Simulation summary

| compound | symmetry | system | theory | remark | result |
|---|---|---|---|---|---|
| GaN | P63mc | Ge on Ga's site at the threading screw (c-type) dislocation, Burgers vector [0001], line along [0001], lowest core structure found, one defect per 10.4 Å of line | dielectric-dependent r2SCAN hybrid on r2SCAN geometries | the same calculation in r2SCAN missed its lab check in Si | binding energy to the dislocation (positive if they attract, charge +1) 0.88 eV |
| cubic Si | Fd-3m, #227 | Ta interstitial at the 90° Shockley partial dislocation, Burgers vector 1/6⟨112⟩, line along ⟨110⟩, glide plane (111), core structure: glide set, with the double-period reconstruction, one defect per 15.4 Å of line | r²SCAN | this method missed its lab check | binding energy to the dislocation (positive if they attract, Fermi level 0.07 eV above the valence band) 0.71 eV; binding energy to the dislocation (positive if they attract, Fermi level 0.59 eV above the valence band) 0.80 eV |
| hexagonal C1 Si1 | P63mc, #186 | substitutional O on the C site at the Si core of the basal 90° Shockley partial dislocation, 4H polytype, Burgers vector 1/3⟨1-100⟩, line along ⟨11-20⟩, glide plane (0001), core structure: glide set, with the double-period reconstruction, one defect per 12.3 Å of line | HSE06 on r2SCAN geometries | the same calculation in r2SCAN missed its lab check in Si | binding energy to the dislocation (positive if they attract, Fermi level at mid-gap, charge 0 at the core and +2 in the bulk) 0.86 eV; binding energy to the dislocation (positive if they attract, charge +2) 0.84 eV; binding energy to the dislocation (positive if they attract, charge 0) 2.17 eV |
| cubic As1 Ga1 | F-43m, #216 | substitutional C on the As site at the Ga core of the Lomer edge dislocation, Burgers vector 1/2⟨110⟩, line along ⟨110⟩, glide plane (001), core structure: 5/7 ring, one defect per 16.0 Å of line | r²SCAN | this method missed its lab check in Si; the clean dislocation would itself be charged; includes the potential of a charged line, which depends on the cell; the crystal between the cell's cores is strongly sheared | binding energy to the dislocation (positive if they attract, charge -1) 0.42 eV |
| cubic Ir | Fm-3m, #225 | Bi solute substituting for Ir at the edge dislocation with Burgers vector 1/2⟨110⟩, dislocation with b = 1/2⟨110⟩ lying along ⟨112⟩ in the (111) slip plane, defect–image distance 9.4 Å along the line | r2SCAN on PBEsol geometries | this method missed its lab check in other metals | binding energy to the dislocation (positive if they attract) 2.90 eV |
| cubic Cu | Fm-3m, #225 | Sc solute substituting for Cu at the edge dislocation with Burgers vector 1/2⟨110⟩, dislocation with b = 1/2⟨110⟩ lying along ⟨112⟩ in the (111) slip plane, defect–image distance 8.7 Å along the line | RPBE on PBEsol geometries | the same calculation in r2SCAN missed its lab check | binding energy to the dislocation (positive if they attract) 0.43 eV |
| Mo | Im-3m | V on Mo's site at the 1/2⟨111⟩ edge dislocation, Burgers vector 1/2⟨111⟩, line along ⟨112⟩, glide plane (110), one defect per 7.7 Å of line | PBEsol | the same calculation in r2SCAN missed its lab check in other metals | binding energy to the dislocation (positive if they attract) 0.29 eV |
| cubic Rh | Fm-3m, #225 | substitutional V on the Rh site at the 1/2⟨110⟩ 60° dislocation, dislocation with b = 1/2⟨110⟩ lying along ⟨110⟩ in the (111) slip plane, defect–image distance 8.0 Å along the line | r2SCAN on PBEsol geometries | this method missed its lab check in other metals | binding energy to the dislocation (positive if they attract) 0.15 eV |
| cubic Ge | Fd-3m, #227 | Ge interstitial at the 30° Shockley partial dislocation, Burgers vector 1/6⟨112⟩, line along ⟨110⟩, glide plane (111), core structure: glide set, with its core atoms paired along the line, one defect per 16.1 Å of line | HSE06 on r2SCAN geometries | the same calculation in r2SCAN missed its lab check in Si; an electronic state is unsure | binding energy to the dislocation (positive if they attract, charge 0) 1.63 eV |
| W | Im-3m | Fe on W's site at the 1/2⟨111⟩ edge dislocation, Burgers vector 1/2⟨111⟩, line along ⟨112⟩, glide plane (110), one defect per 7.7 Å of line | r2SCAN on PBEsol geometries | this method missed its lab check; relaxed with another moment than this method's | binding energy to the dislocation (positive if they attract) 1.13 eV |
| Co | P63/mmc | Pd on Co's site at the prismatic ⟨a⟩ edge dislocation, Burgers vector 1/3⟨11-20⟩, line along [0001], glide plane (1-100), one defect per 8.2 Å of line | RPBE | the same calculation in r2SCAN missed its lab check in other metals | binding energy to the dislocation (positive if they attract) 0.82 eV |